First-principles data

Na2Cu2PuTe4 [C2/m]
functional: r²SCAN+rVV10
N(EF) with SOC: 0.39 per eV per atom

Ga2Ag9Ba3 [Immm, no. 71]
functional: DFT (r2SCAN)
Ba-5d N(EF) per eV per Ba atom: 0.68
Ag-4d N(EF) per eV per Ag atom: 0.044
Ga-4s N(EF) per eV per Ga atom: 0.061
Ga-4p N(EF) per eV per Ga atom: 1.00